When the aqueous oxidation of the Si-Sb bond of SiH2(OH)-SbH2 (a cluster model of antimony-doped silicon) by H2O2 with NH3 (3 further explicit waters, etchant at 1 mol/L, its parts already together, multistep oxidation) is calculated with PBE0-D3(BJ)/SMD//B3LYP-D4 (remark: this method missed its lab check; in ωB97M-V/SMD it lies below a neighboring minimum, so is no barrier from that side), the Gibbs energy at 25 °C of the second transition state, where the silicon–antimony bond breaks, referenced to infinitely separated reactants is 32.2 kJ mol⁻¹. We ran HSE06 ΔSCF on r²SCAN+rVV10 geometries on a Cl atom (bonded to Si, and to Hf of the surface; Cl-Si 2.14 Å, Cl-surface Hf 2.96 Å) of intact adsorbed SiMeCl3 on hydroxylated monoclinic HfO2(-111), with 2.3 terminal OH and 2.3 bridging OH per nm² (coverage 0.76 per nm²) (remark: its lab check passed, but had no case like this; at best metastable, as a reacted form is lower) and found that its Cl 2p3/2 core-level binding energy (CLBE, from the surface's pre-adsorption vacuum level, aligned to one measured peak) is 204.95 eV. When an As atom (bonded to 3 C, and to Cu of the surface) of intact adsorbed AsMe3 on clean Cu(111) surface (coverage 1.14 per nm²) is calculated with PBEsol ΔSCF on r²SCAN+rVV10 geometries (remark: its lab check passed, but had no case like this; its calibration, in a metal, may not carry over), the As 3d5/2 BE (vs. EF, one-point calibration to experiment) is 42.40 eV. When a top Sc atom (originally bonded to 6 F) carrying 3 HCOO (the surface has 3 F fewer) on ScF3(100) at its sixfold site (1.62 nm² cell) is calculated with r²SCAN+rVV10 (remark: a state may be metastable), the Bader charge of the Sc atom is 2.25 e, the total Bader charge of the ligands is -2.15 e, the outward shift of the Sc atom is -0.17 Å, the shortest surface bond of the Sc atom is 2.00 Å and the number of surface bonds retained by the Sc atom is 3. When atomic Ru adsorbed on Ru/Si-terminated CsCl-type RuSi(110) precovered with 4.1 F per nm² (0.97 nm² cell) is calculated with rev-vdW-DF2 (remark: the surface itself rearranges), the shortest interfacial Ru–Si bond, adsorbate Ru to surface Si is 2.27 Å and the nearest-neighbour distance from adsorbate Ru to surface Ru is 2.46 Å. When a Zn atom (bonded to 4 O at 1.98 to 2.14 Å) in amorphous In-Zn oxide (In:Zn = 2:1) (defect-free, quenched sample 4) is calculated with r²SCAN with semicore states (remark: such values missed their lab check; a learned potential made the glass; the sign means little, as η is near 1), the nuclear quadrupole coupling constant C_Q of ⁶⁷Zn is -19.1 MHz. When the reaction SiH2Br2* → SiH2Br* + Br* on Sc/Si-terminated ScSi(010) (axes c < a < b) is calculated with harmonic transition-state theory on optB88-vdW//rev-vdW-DF2 (remark: the same calculation in rev-vdW-DF2 missed its lab check on barriers; a bond is so stretched that an adsorbate may be little more than its pieces; it probably has a faster way to split; no saddle was found on the path), the log10(k_rev/s⁻¹) at 300 °C, per site at unit coverages is 6.9. When the reaction GeH3SiH3(g) + H* → SiH3* + GeH4(g) (exchange with a surface group; the two bonds swap partners) at a surface Ge atom on (110) face of germanium capped with hydrogen atoms (1.36 nm² cell) is calculated with transition-state theory on ωB97M-V//r²SCAN+rVV10 (remark: not checked against measurements), the common logarithm of the barrier-crossing frequency per free site, in s⁻¹, from the gas at 1 Torr and 300 °C is -18.7, the common logarithm of the barrier-crossing frequency per free site, in s⁻¹, from the gas at 1 Torr and 400 °C is -15.5, the common logarithm of the barrier-crossing frequency per free site, in s⁻¹, from the gas at 1 Torr and 500 °C is -13.2, the log10 k (s⁻¹) for barrier crossing from the adsorbed state, 300 °C is -10.2, the log10 k (s⁻¹) for barrier crossing from the adsorbed state, 400 °C is -6.8 and the log10 k (s⁻¹) for barrier crossing from the adsorbed state, 500 °C is -4.3. When a Bi-on-Nb substitution in Nb4N3 (space group I4/mmm) (the lowest of the inequivalent sites, rich limits set by the pure elements or spontaneous vacancies, ignoring other compounds) is calculated with PBEsol on r²SCAN geometries (remark: not checked against measurements), the heat of solution of bulk bismuth at the Nb-rich limit is 5.87 eV and the heat of solution of bulk bismuth at the N-rich limit is 3.84 eV. We ran harmonic transition-state theory on rev-vdW-DF2 on the reaction Ru(dmpd)2* → Ru(dmpd)* + dmpd* on Ru(0001) precovered with 5.0 O per nm² (1.59 nm² cell, dmpd: 2,4-dimethylpentadienyl) (remark: this method missed its lab check on clean surfaces' barriers; any barrier to entering the layer is left out; DFT didn't follow the whole path; may be too fast, as any rise to the separated fragments isn't counted) and found that its decadic logarithm of the reactive sticking coefficient at 300 °C in the absence of blocking by the layer is 0.0. We ran DD-r²SCAN on a N-on-O substitution in hexagonal GeO2 (net spin 1 μB at charge 0 and 0 μB at charge -1) (remark: such barriers missed their lab check, and real ones can be far lower) and found that its Eb,n (classical, CC diagram, q = 0 before capture) is 0.57 eV and its activation barrier for capture of an electron at charge 0, Marcus model is 0.58 eV. When Zn-doped BAs (F-43m, 5.7×10²⁰ cm⁻³, 1.56% of B sites substituted) (periodic array of neutral dopants, at the undoped r2SCAN lattice, no spin-orbit coupling) is calculated with LAK on r²SCAN geometries (remark: not checked against measurements), the spectral weight of the unfolded band at the Fermi surface is 70 %, the Zn contribution to the band at the Fermi level is 6.9 % and the host band weight on the substitution site before doping (at the Fermi surface) is 0.7 %. When P substituting for Ni at the Σ7 (321)[-111] symmetric tilt grain boundary in CsCl-type NiAl (3.26 solute atoms per nm²) is calculated with LAK + Landauer transport (remark: the same calculation in r2SCAN missed its lab check on pure metals' clean boundaries; the solute changed the boundary's structure; may not be converged), the solute contribution to the specific grain boundary resistance is 0.508 fΩ m², the specific resistance is 1.30 fΩ m², the mean reflection coefficient for electrons is 57.5 % and the Landauer conductance per unit area is 0.4430 ×10¹⁵ S/m². When the removal of one surface atom as SiBr(g) on initially bare Si(111), with adatoms and rest atoms (2×2), after adsorbing 5.2 Br per nm² (1.53 nm² cell) is calculated with RPBE//r²SCAN+rVV10 (remark: not checked against measurements; a rebuilt layer, which a real surface needn't reach; an upper bound), the lowest-energy removal cost among the sites examined, any ligands taken off the surface is 2.75 eV. We ran r²SCAN+rVV10 on dicobalt hexacarbonyl tert-butylacetylene adsorbed on α-cristobalite SiO2(101) with 4.9 F per nm² (coverage 0.61 per nm², intact) and found that its distortion energy of the surface on adsorption is 0.01 eV, its E(adsorbate in adsorbed geometry) − E(relaxed free adsorbate) is 0.03 eV, its interaction energy of the deformed adsorbate and surface is -0.77 eV and its change in nonlocal dispersion energy on adsorption is -0.53 eV. When a Ga dangling bond (backed by three N) with Si in place of the Ga (charge +1; spin moment 1 μB; 1.0 Å into the GaN from the interface at the Ga face (0001) of GaN; nearest its centre are Si at 0.0 Å, N at 1.8 Å and N at 1.8 Å) in a stack of Al2SiO5 film on the GaN(0001) substrate is calculated with PBEsol on HSE06 geometries (remark: atoms' shifts narrowly missed their lab check; one small model of the interface), the defect-induced N 1s core-level binding energy shift (initial-state approximation, single atom at 1.8 Å from the defect centre, 3rd highest in value of 3 groups there) is 0.83 eV, the defect-induced ΔEB(N 1s) (initial state, one atom 1.8 Å from the defect center, 2nd highest of 3 distinct values there) is 0.96 eV, the defect-induced N 1s core-level binding energy shift (initial-state approximation, single atom at 1.8 Å from the defect centre, highest-valued of 3 groups there) is 1.09 eV, the initial-state Ga 2p core-electron binding energy shift (ΔCEBE) induced by the defect on one atom lying 3.1 Å from its centre, the lower in value of 2 classes at that radius is 0.52 eV, the initial-state Ga 2p BE shift due to the defect for the atom with the higher of 2 distinct values 3.1 Å from its center is 0.63 eV and the average initial-state Ga 2p BE shift due to the defect for the 6 atoms in the lower-valued of 2 groups 3.2 Å from its center is 0.58 eV. When an unsupported (101) thin film of I41/amd anatase TiO2 with a thickness of 6 metal-atom layers (2×1 cell, bare, doped with 1 La for Ti and 1 F for O per 39 Å² cell, dopants in the middle layers) is calculated with one-shot HSE06 on r²SCAN+rVV10 orbitals and geometries (remark: not checked against measurements; one-shot gaps come out too wide in this compound; the k-mesh can miss a band edge), the higher-vacuum-level-side electron affinity is 4.11 eV, the electron affinity (EA) on the lower-vacuum-level side is 4.06 eV and the calculated bandgap (counting any surface states) is 4.19 eV. When a near-interfacial V_O center in the SiO2 (amorphous)/β-Ga2O3(-201) stack (2.9 Å into the β-Ga2O3 from interface 1, total charge 0, reaction: the O vacancy + H2 → 2 H on its cations) is calculated with HISS + transition-state theory with a kT/h prefactor (remark: one path at one site in one model; not checked against measurements), the log10 of the forward rate constant (s⁻¹) from the ZPE-corrected barrier at 125 °C is 7.2, the log10 of the forward rate constant (s⁻¹) from the ZPE-corrected barrier at 400 °C is 9.8, the log10(k_rev/s⁻¹) with zero-point energy correction at 125 °C is -8.6 and the log10(k_rev/s⁻¹) with zero-point energy correction at 400 °C is 0.4. When the aqueous cleavage of the Si-N bond of Si(NH2)F2-NHSiH3 (a cluster model of silicon nitride) by H3PO4 with H3O⁺ (3 further explicit waters, etchant at 1 mol/L, its parts already together, associative path) is calculated with LC-ωPBE-D3(BJ)/SMD//B3LYP-D4 (remark: this method missed its lab check; probably overstates the barrier, as another protonated group would leave first; ωB97M-V's Si-N barriers are far below those from measured etch rates), the Gibbs free energy of activation ΔG‡ at 25 °C for the greatest climb from the reactants or any previously reached minimum is 58.6 kJ mol⁻¹ and the per-bond log10 TST rate (rate in s⁻¹) for 1 M preassociated etchant at T = 25 °C is 2.5. When an O atom (neighbours Ga at 1.91 Å (which has 4 O), Ga at 1.92 Å (4 O), In at 2.26 Å (5 O); 1.64 Å from the defect) at an O vacancy (charge +2; the missing O was bonded to 3 Ga; nearest metals Ga at 1.9 Å, Ga at 2.1 Å, Ga at 2.4 Å, Ga at 3.1 Å and In at 3.3 Å) in a-InGaO (In:Ga = 1:2) (1 eV broadening, energy scale calibrated to ZnO's measured peak) is calculated with r²SCAN with half a core hole (remark: such values missed their lab check; a learned potential made the glass), the X-ray absorption onset E_onset at the O K edge (0.25 Mb criterion) is 532.32 eV, the centroid energy of the O K-edge absorption spectrum between 528 and 548 eV is 538.43 eV, the O K-edge XANES peak energy (peak 1 of 3) is 535.1 eV, the O K-edge XAS peak position (peak 2 of 3) is 543.3 eV and the hν at O K-edge XAS peak 3 of 3 is 547.1 eV. We ran hybrid DFT (HSE06) on a defect pair of a C-on-N substitution and a Li-on-Al substitution in AlN (charge 0, spin 1/2, about Cs symmetry, nucleus: C with 1 N at 1.55 Å and 4 Al at 1.90 to 2.27 Å, part of the defect and with the most spin) (remark: this charge is never the stable one) and found that its smallest-magnitude principal value of the ¹³C hyperfine tensor is -5.03 MHz, its A(¹³C) principal value (second largest in magnitude) is -7.69 MHz, its largest-magnitude principal value of the ¹³C hyperfine tensor is 159 MHz and its core spin-polarisation contribution to the ¹³C Fermi contact term is -63.0 MHz. We ran RPBE on rescaled r²SCAN geometries on Ar trapped at a vacancy of Ir in IrO2 (space group P42/mnm) (remark: not checked against measurements) and found that its common logarithm of the vacancy content per matrix atom that puts half of the Ar in Ar–vacancy complexes at 100 °C is -57.1, its common logarithm of the vacancy content per matrix atom that puts half of the Ar in Ar–vacancy complexes at 400 °C is -32.0 and its common logarithm of the vacancy content per matrix atom that puts half of the Ar in Ar–vacancy complexes at 800 °C is -20.3. When the aqueous cleavage of the Si-Si bond of Si(OH)3-Si(GeH3)3 (a cluster model of SiGe) by F⁻ (3 further explicit waters, etchant at 1 mol/L, associative path) is calculated with LC-ωPBE-D3(BJ)/SMD//B3LYP-D4 (remark: this method missed its lab check; the change with temperature is unreliable), the log10(k_Eyring/s⁻¹) per bond at 80 °C with 1 mol/L etchant is 2.8. When Pca2₁ Hf0.5Zr0.5O2 with 6.25% Ba on cation sites, compensated by vacancies on 3.12% of O sites ((111) film at +2% biaxial strain, one quasi-random Hf15Zr15Ba2O62 cell, lowest unconstrained path found for polarization reversal in 32 formula units) is calculated with DFT-LDA (remark: not checked against measurements; the polar phase is strongly distorted; may be too low), the polarisation switching barrier is 42.4 meV per formula unit.